## SiO₂ in I4₁/amd
DFT (PBE) results
energy difference ΔE with respect to the I-42d phase: 242.4 meV/atom

## InAgSe₂ in R3m
PET-MAD-S 1.6 (machine-learned potential) results
energy difference ΔE with respect to the I-42d phase: 83.09 meV/atom

## GaCuTe₂ in I4₁/amd
PBEsol+D3(BJ) results
remark: doubtful: it includes the strain energy of another functional's geometry
energy difference ΔE with respect to the I-42d phase: 72.17 meV/atom

## CuAu-ordered InCuSe₂
DFT (PBEsol) results
energy difference ΔE with respect to the I-42d phase: 2.50 meV/atom